Relaxed structures from a DFT study of interstitial H near the interface of Al2O3 on Ge(001)

They can include metastable forms and reference structures, such as a clean host or a free molecule. Learned potentials proposed many of the starting structures, and made any amorphous part.

A periodic cell (Al52Ge96H5O90, net moment 1 μB), relaxed in r2SCAN:
243
Lattice="11.3521 0 0 0 11.3521 0 0.9681 0.4424 29.8057" pbc="T T T"
O 8.546 8.756 0.091
Ge 4.441 4.241 0.464
Ge 2.169 2.021 0.566
Ge 5.21 10.609 0.613
Ge 7.546 1.451 0.712
Ge 10.636 4.87 0.756
Ge 1.107 6.551 0.798
Ge 7.511 7.439 0.858
Ge 9.896 9.703 0.91
Ge 3.398 0.338 1.944
Ge 6.004 2.945 1.925
Ge 0.342 3.021 1.927
Ge 3.117 5.747 1.945
Ge 8.886 5.836 2.119
Ge 0.265 8.467 2.108
Ge 5.939 8.779 2.095
Ge 8.822 0.082 2.224
Ge 1.791 10.114 3.278
Ge 10.33 1.571 3.425
Ge 7.367 4.407 3.392
Ge 4.485 7.248 3.374
Ge 4.689 1.61 3.541
Ge 1.792 4.317 3.469
Ge 7.415 10.023 3.618
Ge 10.215 7.219 3.65
Ge 0.385 0.131 4.812
Ge 8.814 2.966 4.808
Ge 5.958 5.841 4.807
Ge 3.092 8.656 4.809
Ge 3.188 2.957 4.922
Ge 0.346 5.741 4.896
Ge 6.012 0.131 4.957
Ge 8.826 8.642 5.026
Ge 1.76 1.525 6.31
Ge 7.443 1.567 6.319
Ge 4.583 4.423 6.289
Ge 10.233 4.355 6.274
Ge 1.72 7.227 6.288
Ge 7.366 7.196 6.329
Ge 4.535 10.042 6.27
Ge 10.293 10.107 6.304
Ge 8.853 0.143 7.724
Ge 0.293 2.945 7.695
Ge 5.984 2.98 7.7
Ge 3.143 5.808 7.698
Ge 8.821 5.773 7.7
Ge 0.296 8.631 7.706
Ge 5.95 8.645 7.707
Ge 3.158 11.45 7.719
Ge 4.572 1.54 9.13
Ge 10.251 1.553 9.149
Ge 1.714 4.381 9.116
Ge 7.416 4.367 9.122
Ge 4.543 7.228 9.117
Ge 10.216 7.211 9.136
Ge 1.716 10.046 9.108
Ge 7.394 10.064 9.118
Ge 3.086 2.912 10.529
Ge 5.99 5.811 10.481
Ge 3.106 8.628 10.516
Ge 8.781 8.627 10.547
Ge 11.679 11.477 10.521
Ge 8.809 2.95 10.553
Ge 11.65 5.794 10.555
Ge 6.009 11.499 10.56
Ge 4.557 4.377 11.827
Ge 4.51 10.067 11.889
Ge 10.224 10.098 11.896
Ge 1.684 1.507 12.029
Ge 7.435 1.548 12.03
Ge 10.25 4.333 11.967
Ge 7.345 7.201 11.973
Ge 1.696 7.258 11.983
Ge 5.925 3.026 13.317
Ge 3.167 5.76 13.26
Ge 8.816 5.76 13.331
Ge 5.859 8.651 13.313
Ge 11.615 8.749 13.361
Ge 3.132 11.411 13.405
Ge 8.942 11.495 13.429
Ge 11.539 2.845 13.47
Ge 1.789 4.297 14.641
Ge 7.34 10.075 14.612
Ge 4.64 1.476 14.733
Ge 10.18 7.287 14.688
Ge 7.441 4.309 14.784
Ge 4.458 7.195 14.76
Ge 1.631 10.139 14.927
Ge 10.111 1.611 15.161
Ge 11.744 5.858 15.832
Ge 6.436 0.48 15.989
Ge 6.241 6.041 15.985
Ge 8.545 8.558 16.029
Ge 3.091 2.775 16.1
Ge 2.754 8.34 16.156
Ge 7.924 2.454 16.367
Ge 0.549 0.419 16.566
O 7.446 7.223 16.681
O 1.464 7.044 16.833
H 11.021 5.165 17.001
O 1.75 1.892 17.09
O 6.348 3.129 17.379
O 9.088 9.48 17.385
H 5.92 11.493 17.374
O 3.549 9.108 17.478
O 3.553 3.542 17.645
O 5.748 5.838 17.716
O 8.679 2.318 18.06
O 11.688 10.985 18.09
O 6.457 9.144 18.19
Al 5.22 4.214 18.386
Al 6.581 7.333 18.527
Al 1.817 3.13 18.559
Al 0.96 6.746 18.585
Al 4.764 9.165 18.68
O 1.65 5.074 18.816
Al 7.018 2.409 18.973
O 11.387 3.043 18.977
Al 8.317 9.361 18.982
O 5.734 1.292 19.241
O 1.241 8.306 19.21
O 10.72 6.196 19.332
O 8.111 7.565 19.392
Al 11.667 9.762 19.379
Al 9.839 2.212 19.522
O 5.041 7.666 19.568
O 6.594 3.954 19.735
O 4.339 4.763 19.824
O 10.031 9.156 19.842
O 4.431 10.385 19.917
Al 11.178 4.566 20.024
O 7.672 10.649 20.04
O 2.466 2.997 20.217
Al 5.99 11.291 20.212
O 8.075 1.876 20.342
Al 2.68 4.91 20.327
Al 9.752 7.424 20.32
O 10.229 0.687 20.541
O 9.741 3.728 20.675
O 1.329 10.687 20.692
Al 5.594 4.417 21.128
O 2.929 6.559 21.078
Al 3.068 10.466 21.071
Al 4.496 7.479 21.247
O 1.03 4.953 21.289
Al 8.517 11.66 21.333
Al 11.586 0.433 21.631
Al 8.372 3.116 21.591
O 5.621 6.113 21.704
O 11.138 7.374 21.721
O 8.742 6.963 21.815
Al 2.698 2.378 21.858
Al 1.368 6.608 21.915
O 3.416 0.641 22.012
O 3.486 8.979 21.986
O 6.229 11.507 21.993
O 4.543 3.286 22.056
O 6.213 8.504 22.116
O 0.933 1.887 22.306
Al 7.04 6.968 22.281
O 7.237 4.2 22.352
O 8.78 1.664 22.566
O 8.464 10.335 22.669
Al 10.004 7.096 23.047
Al 4.874 0.597 23.057
Al 6.727 9.87 23.1
O 11.221 10.882 23.136
O 2.545 3.243 23.483
O 1.697 6.708 23.581
Al 3.829 9.057 23.734
Al 4.267 3.459 23.801
O 5.077 10.375 23.874
Al 0.858 2.694 24.015
O 7.363 6.434 23.957
Al 9.712 10.244 23.96
Al 7.092 4.572 24.106
O 10.354 5.778 24.221
O 9.958 8.449 24.177
O 4.807 1.83 24.307
Al 8.838 1.824 24.274
O 10.269 2.882 24.42
O 4.417 7.604 24.389
O 5.28 4.765 24.524
Al 1.008 10.903 24.518
O 7.355 2.748 24.601
O 2.556 10.024 24.601
Al 12.102 5.916 24.703
O 7.117 9.124 24.839
O 1.287 1.225 25.015
O 8.999 11.563 25.004
O 0.845 4.233 25.167
Al 9.921 4.389 25.386
Al 4.895 6.339 25.424
Al 7.629 7.47 25.367
O 11.207 10.054 25.573
O 8.146 4.708 25.679
Al 10.686 8.246 25.93
Al 5.164 1.483 26.045
O 11.977 6.962 26.129
O 6.552 11.73 26.2
Al 6.407 9.973 26.276
Al 3.216 10.155 26.311
O 3.706 0.577 26.43
Al 7.295 3.243 26.356
O 9.02 7.639 26.421
O 6.33 6.887 26.469
O 2.764 3.105 26.615
Al 2.11 1.456 26.667
O 3.76 5.903 26.714
O 5.635 2.99 26.821
Al 8.377 11.683 26.753
Al 0.906 3.836 26.948
O 2.716 8.502 26.885
O 4.846 9.591 26.949
O 8.486 2.145 26.971
O 10.446 4.029 27.041
Al 2.093 6.821 27.245
O 1.679 10.987 27.21
O 7.898 9.964 27.339
Al 11.248 10.554 27.41
O 11.962 2.155 27.486
Al 3.474 4.35 27.584
O 10.702 8.896 27.647
O 9.99 11.741 27.566
Al 10.149 2.269 27.772
O 1.771 5.088 27.845
Al 8.974 8.672 27.962
Al 6.431 6.815 28.277
Al 3.906 8.513 28.256
O 6.327 5.187 28.878
O 2.515 7.396 28.933
O 8.004 7.48 28.925
O 5.236 7.773 29.023
Al 2.061 11.153 28.955
O 2.692 1.381 29.05
H 5.668 10.438 29.11
H 11.013 5.06 29.189
O 3.999 3.831 29.305
O 3.321 9.961 29.294
O 11.772 10.755 29.302
O 9.688 2.592 29.453
H 4.143 10.438 29.511
O 7.416 0.749 29.657

A periodic cell (Al52Ge96H5O90, charge -1), relaxed in r2SCAN:
243
Lattice="11.3521 0 0 0 11.3521 0 0.9681 0.4424 29.8057" pbc="T T T"
O 8.58 8.743 0.121
Ge 2.497 2.062 0.37
Ge 4.448 4.303 0.397
Ge 5.008 10.403 0.496
Ge 7.425 1.381 0.725
Ge 10.641 4.734 0.782
Ge 1.069 6.474 0.802
Ge 7.526 7.408 0.838
Ge 9.937 9.722 0.91
H 1.808 0.298 1.446
Ge 0.436 2.842 1.825
Ge 5.878 2.881 1.889
Ge 3.087 5.694 1.955
Ge 3.22 11.213 2.033
Ge 8.845 5.726 2.087
Ge 0.227 8.376 2.108
Ge 5.896 8.701 2.062
Ge 8.783 0.047 2.216
Ge 4.497 1.478 3.415
Ge 10.341 1.519 3.376
Ge 1.732 4.228 3.432
Ge 7.309 4.286 3.366
Ge 4.482 7.156 3.383
Ge 1.753 9.809 3.46
Ge 10.141 7.136 3.621
Ge 7.359 9.973 3.58
Ge 8.8 2.876 4.784
Ge 5.944 5.746 4.801
Ge 0.353 11.383 4.799
Ge 5.916 0.081 4.884
Ge 3.125 2.874 4.886
Ge 0.298 5.663 4.864
Ge 3.105 8.459 4.937
Ge 8.764 8.576 4.997
Ge 1.72 1.443 6.292
Ge 7.384 1.486 6.267
Ge 4.546 4.324 6.261
Ge 10.196 4.281 6.256
Ge 1.67 7.076 6.336
Ge 7.332 7.125 6.319
Ge 4.519 9.973 6.276
Ge 10.247 10.026 6.284
Ge 0.264 2.877 7.678
Ge 5.965 2.914 7.682
Ge 3.123 5.693 7.721
Ge 8.803 5.714 7.686
Ge 0.269 8.565 7.701
Ge 5.937 8.584 7.707
Ge 3.133 11.388 7.709
Ge 8.81 11.43 7.695
Ge 4.552 1.481 9.116
Ge 10.213 1.494 9.125
Ge 1.685 4.291 9.127
Ge 7.394 4.313 9.105
Ge 4.517 7.166 9.104
Ge 10.193 7.151 9.132
Ge 1.691 9.991 9.098
Ge 7.376 10.004 9.116
Ge 3.081 2.854 10.538
Ge 8.793 2.906 10.54
Ge 5.98 5.767 10.472
Ge 3.091 8.581 10.505
Ge 8.776 8.584 10.547
Ge 11.658 11.434 10.505
Ge 11.641 5.746 10.551
Ge 5.998 11.455 10.554
Ge 4.547 4.34 11.823
Ge 4.496 10.027 11.879
Ge 10.216 10.06 11.894
Ge 1.67 1.459 12.023
Ge 7.424 1.514 12.023
Ge 10.236 4.292 11.957
Ge 1.686 7.219 11.977
Ge 7.334 7.161 11.965
Ge 5.923 3.002 13.314
Ge 3.168 5.736 13.256
Ge 8.818 5.736 13.327
Ge 5.86 8.628 13.309
Ge 11.617 8.723 13.358
Ge 3.132 11.383 13.405
Ge 8.941 11.471 13.421
Ge 11.543 2.822 13.465
Ge 1.79 4.282 14.641
Ge 7.337 10.063 14.609
Ge 4.637 1.459 14.735
Ge 10.181 7.268 14.687
Ge 7.433 4.301 14.778
Ge 4.458 7.176 14.755
Ge 1.624 10.127 14.926
Ge 10.11 1.596 15.15
Ge 11.756 5.853 15.838
Ge 6.445 0.476 15.989
Ge 6.251 6.046 15.99
Ge 8.554 8.557 16.024
Ge 3.101 2.775 16.105
Ge 2.768 8.344 16.15
Ge 7.928 2.462 16.366
Ge 0.558 0.435 16.566
O 7.458 7.226 16.678
O 1.476 7.051 16.825
H 11.039 5.161 17.01
O 1.761 1.905 17.097
O 6.368 3.154 17.371
O 9.103 9.491 17.369
H 5.936 11.5 17.378
O 3.58 9.118 17.458
O 3.57 3.553 17.642
O 5.755 5.859 17.719
O 8.701 2.341 18.052
O 11.693 11.012 18.091
O 6.472 9.162 18.181
Al 5.235 4.233 18.392
Al 6.59 7.356 18.539
Al 1.837 3.161 18.57
Al 0.984 6.774 18.587
Al 4.779 9.19 18.679
O 1.68 5.106 18.809
Al 7.044 2.44 18.972
O 11.406 3.077 18.978
Al 8.341 9.384 18.975
O 5.766 1.312 19.215
O 1.264 8.345 19.186
O 10.743 6.226 19.327
O 8.132 7.589 19.383
Al 11.69 9.797 19.389
Al 9.861 2.24 19.533
O 5.055 7.7 19.576
O 6.602 3.982 19.723
O 4.358 4.799 19.82
O 10.053 9.183 19.83
O 4.451 10.422 19.905
Al 11.197 4.598 20.031
O 7.701 10.682 20.02
O 2.486 3.033 20.222
Al 6.018 11.32 20.2
O 8.101 1.917 20.34
Al 2.705 4.95 20.332
Al 9.779 7.456 20.32
O 10.256 0.72 20.552
O 9.762 3.762 20.676
O 1.353 10.728 20.69
Al 5.62 4.461 21.131
O 2.953 6.604 21.076
Al 3.094 10.517 21.075
Al 8.524 0.341 21.342
O 1.055 4.993 21.281
Al 4.521 7.534 21.272
Al 8.399 3.147 21.605
Al 11.616 0.475 21.651
O 5.65 6.16 21.693
O 11.167 7.414 21.712
O 8.773 7.01 21.808
Al 2.72 2.427 21.875
Al 1.395 6.643 21.922
O 3.457 0.694 21.998
O 3.505 9.035 21.992
O 6.28 11.57 21.966
O 4.554 3.344 22.057
O 6.25 8.553 22.089
O 0.969 1.927 22.323
O 7.256 4.248 22.329
Al 7.069 7.016 22.274
O 8.804 1.696 22.566
O 8.498 10.366 22.662
Al 4.923 0.654 23.039
Al 10.032 7.152 23.048
Al 6.761 9.896 23.111
O 11.278 10.932 23.159
O 2.568 3.296 23.498
O 1.732 6.729 23.58
Al 4.291 3.509 23.812
Al 3.845 9.135 23.75
O 5.117 10.429 23.838
O 7.396 6.484 23.944
Al 9.761 10.292 23.953
Al 0.893 2.729 24.059
Al 7.115 4.624 24.095
O 10.372 5.831 24.206
O 10.002 8.507 24.168
O 4.849 1.88 24.288
Al 8.867 1.867 24.279
O 4.462 7.659 24.32
O 10.292 2.924 24.401
O 5.304 4.826 24.51
O 7.387 2.806 24.562
O 2.59 10.08 24.64
Al 1.049 10.979 24.579
Al 12.116 5.978 24.714
O 7.139 9.156 24.832
O 9.039 11.598 24.982
O 1.31 1.294 25.084
O 0.816 4.29 25.171
Al 9.953 4.431 25.371
Al 4.904 6.415 25.395
Al 7.656 7.506 25.371
O 11.235 10.116 25.6
O 8.172 4.758 25.655
Al 10.714 8.335 25.939
Al 5.206 1.513 26.03
O 11.995 7.064 26.1
O 6.598 0.409 26.15
Al 7.335 3.283 26.326
Al 6.426 10.011 26.275
O 3.743 0.641 26.418
O 9.052 7.705 26.414
Al 3.247 10.22 26.377
O 6.341 6.923 26.453
O 2.736 3.191 26.603
O 3.707 6.005 26.618
Al 8.416 11.704 26.719
Al 2.169 1.518 26.831
O 5.695 3.011 26.792
O 8.528 2.165 26.896
O 4.877 9.638 26.943
Al 0.876 3.88 26.953
O 10.421 4.067 27.042
O 2.723 8.591 26.969
Al 2.088 6.932 27.243
O 7.925 10.009 27.327
O 1.721 11.048 27.262
O 11.946 2.223 27.547
Al 3.388 4.504 27.508
Al 11.308 10.621 27.473
O 10.001 0.416 27.581
O 10.73 8.96 27.671
Al 10.136 2.295 27.794
O 1.707 5.194 27.781
Al 9.001 8.729 27.965
Al 6.427 6.869 28.266
Al 3.835 8.639 28.443
O 2.763 1.469 28.871
O 6.484 5.262 28.931
O 7.998 7.555 28.898
H 5.616 10.358 28.926
O 2.481 7.378 28.969
O 5.189 7.75 29.022
Al 2.186 11.171 29.046
O 4.008 4.099 29.133
H 11.011 4.99 29.205
O 11.815 10.861 29.349
O 9.532 2.558 29.445
O 3.299 9.971 29.454
O 7.226 0.684 29.776

A periodic cell (Al52Ge96H5O90, charge -1), relaxed in r2SCAN:
243
Lattice="11.3521 0 0 0 11.3521 0 0.9681 0.4424 29.8057" pbc="T T T"
O 8.526 8.709 0.087
Ge 2.091 1.959 0.544
Ge 4.396 4.223 0.48
Ge 7.582 1.463 0.563
Ge 10.589 4.882 0.746
Ge 1.075 6.552 0.824
Ge 7.466 7.397 0.827
Ge 9.899 9.667 0.88
H 4.981 9.491 1.17
Ge 3.445 0.198 1.712
Ge 5.967 2.879 1.861
Ge 0.262 2.998 1.891
Ge 3.055 5.7 1.972
Ge 8.741 0.036 2.126
Ge 8.835 5.823 2.12
Ge 0.253 8.464 2.119
Ge 5.814 8.608 2.097
Ge 1.791 10.13 3.227
Ge 4.56 1.549 3.416
Ge 10.249 1.517 3.371
Ge 7.314 4.346 3.352
Ge 4.424 7.135 3.433
Ge 1.705 4.271 3.458
Ge 7.287 10.004 3.512
Ge 10.162 7.221 3.622
Ge 0.325 0.082 4.769
Ge 8.777 2.935 4.777
Ge 5.918 5.76 4.819
Ge 3.037 8.638 4.785
Ge 5.919 0.131 4.872
Ge 3.133 2.907 4.873
Ge 0.283 5.727 4.875
Ge 8.729 8.644 4.955
Ge 4.494 10.023 6.231
Ge 1.697 1.49 6.264
Ge 7.375 1.531 6.26
Ge 10.189 4.327 6.25
Ge 4.518 4.36 6.273
Ge 1.669 7.207 6.261
Ge 7.316 7.175 6.292
Ge 10.212 10.088 6.259
Ge 8.796 0.131 7.691
Ge 0.26 2.925 7.665
Ge 5.945 2.946 7.678
Ge 3.103 5.793 7.674
Ge 8.783 5.761 7.667
Ge 5.911 8.632 7.674
Ge 11.59 8.621 7.67
Ge 3.111 11.429 7.678
Ge 4.529 1.51 9.101
Ge 10.208 1.54 9.114
Ge 1.677 4.364 9.092
Ge 7.379 4.353 9.089
Ge 4.506 7.217 9.089
Ge 10.179 7.194 9.111
Ge 1.672 10.032 9.074
Ge 7.355 10.047 9.094
Ge 3.067 2.908 10.509
Ge 8.782 2.946 10.527
Ge 5.964 5.805 10.455
Ge 11.625 5.788 10.536
Ge 3.072 8.622 10.488
Ge 8.758 8.623 10.527
Ge 5.978 11.486 10.542
Ge 11.646 11.471 10.491
Ge 4.538 4.373 11.81
Ge 10.226 4.326 11.947
Ge 7.323 7.192 11.95
Ge 4.481 10.056 11.87
Ge 10.205 10.093 11.88
Ge 1.659 1.499 12.001
Ge 7.412 1.544 12.006
Ge 1.675 7.252 11.964
Ge 3.155 5.761 13.245
Ge 5.916 3.029 13.3
Ge 8.804 5.763 13.319
Ge 5.846 8.651 13.298
Ge 11.605 8.751 13.347
Ge 3.119 11.416 13.389
Ge 8.927 11.497 13.41
Ge 11.531 2.849 13.456
Ge 1.783 4.3 14.633
Ge 7.329 10.078 14.599
Ge 4.633 1.481 14.718
Ge 4.454 7.19 14.748
Ge 10.173 7.291 14.677
Ge 7.434 4.308 14.773
Ge 1.623 10.143 14.917
Ge 10.107 1.608 15.149
Ge 11.747 5.87 15.827
Ge 6.432 0.486 15.979
Ge 6.246 6.05 15.981
Ge 8.545 8.571 16.018
Ge 3.097 2.787 16.095
Ge 2.766 8.353 16.148
Ge 7.925 2.461 16.375
Ge 0.557 0.433 16.566
O 7.452 7.234 16.67
O 1.474 7.056 16.821
H 11.029 5.179 16.999
O 1.76 1.907 17.089
O 6.376 3.134 17.377
O 9.098 9.496 17.367
H 5.913 11.507 17.366
O 3.578 9.114 17.462
O 3.578 3.546 17.638
O 5.764 5.848 17.713
O 8.703 2.318 18.065
O 11.709 10.997 18.089
O 6.475 9.157 18.188
Al 5.246 4.221 18.39
Al 6.598 7.347 18.532
Al 1.839 3.147 18.567
Al 0.987 6.755 18.583
Al 4.781 9.176 18.681
O 1.687 5.088 18.805
Al 7.052 2.417 18.986
O 11.409 3.059 18.984
Al 8.348 9.372 18.978
O 5.777 1.284 19.224
O 1.27 8.321 19.193
O 10.747 6.203 19.326
O 8.138 7.575 19.379
Al 11.7 9.778 19.386
Al 9.865 2.217 19.544
O 5.062 7.679 19.571
O 6.611 3.965 19.719
O 4.366 4.774 19.822
O 10.061 9.163 19.823
O 4.456 10.395 19.92
Al 11.199 4.577 20.037
O 7.711 10.658 20.039
O 2.495 3.012 20.218
Al 6.026 11.292 20.212
Al 2.711 4.928 20.328
Al 9.784 7.436 20.318
O 8.105 1.895 20.363
O 10.259 0.695 20.56
O 9.773 3.736 20.694
O 1.36 10.699 20.696
Al 5.631 4.43 21.129
O 2.963 6.58 21.073
Al 3.1 10.479 21.089
O 1.063 4.976 21.28
Al 4.532 7.503 21.265
Al 8.531 11.666 21.364
Al 8.419 3.114 21.631
Al 11.62 0.446 21.655
O 5.656 6.128 21.695
O 11.171 7.395 21.704
O 8.78 6.982 21.809
Al 2.733 2.392 21.865
Al 1.402 6.632 21.911
O 3.462 0.658 22.008
O 3.516 8.993 22.002
O 6.285 11.535 21.981
O 4.581 3.302 22.058
O 6.252 8.516 22.102
O 0.974 1.905 22.31
O 7.265 4.218 22.335
Al 7.078 6.98 22.277
O 8.822 1.665 22.595
O 8.505 10.337 22.685
Al 10.045 7.125 23.045
Al 4.926 0.608 23.051
Al 6.77 9.858 23.124
O 11.281 10.901 23.162
O 2.589 3.255 23.484
O 1.727 6.74 23.571
Al 4.307 3.464 23.81
Al 3.853 9.072 23.764
O 5.119 10.38 23.848
O 7.4 6.442 23.944
Al 0.907 2.708 24.041
Al 9.769 10.263 23.982
Al 7.114 4.592 24.097
O 10.397 5.805 24.21
O 10.01 8.47 24.174
O 4.859 1.837 24.303
Al 8.885 1.835 24.316
O 10.309 2.916 24.41
O 4.444 7.595 24.371
O 5.308 4.77 24.544
O 7.387 2.775 24.567
O 2.596 10.031 24.637
Al 1.059 10.933 24.572
Al 12.146 5.955 24.712
O 7.147 9.106 24.837
O 1.339 1.258 25.044
O 9.057 11.568 25.018
O 0.901 4.267 25.151
Al 9.944 4.427 25.368
Al 4.897 6.351 25.448
Al 7.655 7.455 25.376
O 11.233 10.074 25.591
O 8.166 4.733 25.661
Al 10.723 8.276 25.94
Al 5.219 1.446 26.035
O 12.029 7.017 26.121
O 6.629 11.718 26.139
Al 7.348 3.247 26.323
Al 6.455 9.967 26.286
O 3.733 0.604 26.418
O 9.059 7.635 26.41
Al 3.257 10.173 26.369
O 6.348 6.874 26.464
O 2.794 3.153 26.672
O 3.758 5.921 26.731
Al 2.156 1.483 26.771
Al 8.422 11.682 26.787
O 8.59 2.167 26.855
O 5.743 2.898 26.873
Al 0.917 3.884 26.927
O 4.896 9.612 26.931
O 10.466 4.101 27.017
O 2.762 8.545 26.972
O 1.706 11.007 27.223
Al 2.131 6.893 27.282
O 7.944 9.951 27.33
O 11.959 2.21 27.436
Al 11.289 10.574 27.452
O 10.026 0.41 27.6
Al 10.192 2.306 27.74
Al 3.398 4.43 27.665
O 10.722 8.91 27.66
O 1.727 5.153 27.848
Al 8.996 8.652 27.967
Al 6.397 6.809 28.275
Al 3.918 8.655 28.435
H 5.285 11.53 28.387
O 6.225 5.173 28.856
O 8.01 7.426 28.894
O 2.581 1.412 28.961
O 2.548 7.366 28.989
Al 2.154 11.074 28.997
O 5.264 7.793 29.052
H 10.968 5.103 29.174
O 7.548 0.882 29.282
O 11.797 10.763 29.316
Ge 5.765 1.242 29.391
O 9.774 2.689 29.421
O 3.862 3.894 29.388
O 3.352 9.983 29.414
